r2SCAN gives fluorite-type MgF2 [Fm-3m] a calculated density of 3.47 g cm⁻³, a signed distance to the hull of all other phases (positive above) of 155 meV per atom and a cohesive energy per atom of 4.84 eV/atom. Experiment gives MgF2 (P42/mnm) a cohesive energy of 4.91 eV per atom (heats of formation). Experiment gives MgF2 (sellaite, P42/mnm) a density of 3.18 g/cm³. r2SCAN+rVV10 gives rhombohedral ordered Sn₀.₁₂₅Ge₀.₇₅Si₀.₁₂₅ [R3m, rhombohedral] a calculated density of 5.10 g cm⁻³, a signed distance to the hull of all other phases (positive above) of 49 meV per atom and a cohesive energy per atom of 4.03 eV/atom. r2SCAN+rVV10 predicts that NaCl-type cadmium telluride has a calculated density of 7.20 g cm⁻³, a signed distance to the hull of all other phases (positive above) of 125 meV per atom, a cohesive energy per atom of 2.29 eV/atom and a density of states at the Fermi level of 0.43 per eV per atom. Measurements on CdTe (F-43m) find a cohesive energy of 2.08 eV per atom (four-coordinate structure). Measurements on CdTe (cubic, F-43m) find a density of 5.85 g/cm³. r2SCAN gives trigonal Y₄O₅Se [P3̄m1, trigonal] a calculated density of 5.57 g cm⁻³ and a cohesive energy per atom of 6.92 eV/atom.